First-principles data

[r2SCAN+rVV10//rev-vdW-DF2] Al(C2H5)F adsorbed on Al-terminated RuAl(100) (remark: the same calculation in rev-vdW-DF2 missed its lab check): formation energy (against Al(s), CH4(g), HF(g) and H2(g)) = -0.85 eV
[DFT (PBEsol)] fluorite-type CoSi2 (Fm-3m), Zr migration by the vacancy mechanism, path: the lowest for long-range travel, on Co's site, paired with a vacancy of Co (remark: a rival form or path lies close; not checked against measurements): lowest principal value of the saddle's elastic dipole less the ground state's orientation average (positive if it expands the crystal) = -5.1 eV, middle principal value of the saddle's elastic dipole less the ground state's orientation average (positive if it expands the crystal) = 4.1 eV, highest principal value of the saddle's elastic dipole less the ground state's orientation average (positive if it expands the crystal) = 7.4 eV
[scalar-relativistic MP2] isolated neutral Be–Cr diatomic system, zero of energy at infinitely separated atoms, lowest electronic state obtained (remark: not checked against measurements): interaction energy (0.07 Å apart) = 12036.0 eV, interaction energy (0.1 Å apart) = 7091.9 eV, interaction energy (0.125 Å apart) = 4985.5 eV, interaction energy (0.15 Å apart) = 3681.8 eV, interaction energy (0.2 Å apart) = 2177.7 eV, interaction energy (0.25 Å apart) = 1366.4 eV
[HISS] substitutional nitrogen impurity (N_O) in low-density (5.53 g cm⁻³) amorphous InGaZnO4, O site originally coordinated by two Ga at 1.81 and 1.90 Å and one In at 2.14 Å (remark: a learned potential made the glass; not checked against measurements, and a related check on crystals missed; one site in one model): transition level below conduction band (+1/-1) = 1.37 eV, transition level above valence band (+1/-1) = 2.04 eV
[rev-vdW-DF2//r2SCAN+rVV10] hydroxylated rutile SnO2(110) with 4.7 terminal OH and 4.7 bridging OH per nm², reaction O-H* + ZnCl2 → O-ZnCl* + HCl (first ligand exchange), 1.29 nm² supercell (remark: r2SCAN+rVV10 missed its lab check on barriers; a higher saddle may lie on the way; sensitive to the slab's thickness): activation barrier (from the adsorbed state) = 1.05 eV, transition-state energy (relative to the separated reactants) = -0.10 eV, reverse barrier (from the adsorbed products) = 0.24 eV, overall barrier (largest rise from any state to a later one, desorption included) = 1.23 eV
[rev-vdW-DF2] clean Si(111)-2×2 with adatoms, band of the Si-B stretch of BH2 bonded to Si (mixed with the motion of the slab's own bonds; one mode per cell) at the reacting site after the step BH3(g) → BH2* + H* (at an adatom and the nearest rest atom (bare Si and bare Si)), 1.5 nm² cell (remark: the product may have lower forms): mean length of the stretching bonds = 1.981 Å
[r2SCAN+rVV10] HNMe2 adsorbed on bare AlN(10-10), coverage 1.08 × 10¹⁴ cm⁻², molecular state: net Bader charge on the adsorbate = -0.06 e, vacuum level shift on adsorption = -0.98 eV
[HSE06-D3(BJ)//r2SCAN+rVV10] SrTiO3(001) (tetragonal phase, TiO2 termination, no adsorbates), etch step *Ti + *OH + HF(g) → *Ti-F + H2O(g) (HF turning OH into H2O, with its F going to Ti; once the site has reacted with 1 HF), 1.21 nm² supercell (remark: not checked against measurements): adsorption energy before reaction (negative if bound) = -0.93 eV, reaction energy (from the separated reactants to the separated products) = -0.47 eV, reaction energy (from the separated reactants to the adsorbed products, before desorption) = -1.05 eV, desorption energy of the gaseous product = 0.58 eV